* a single Cu adatom on Cu(100) with Mg in a quarter of its top layer: r2SCAN+rVV10 (remark: this method missed its lab check on metal adatoms; the added element's arrangement is assumed; one such structure, met by chance) adsorption energy from the free atom, once it has entered or rearranged the surface -3.553 eV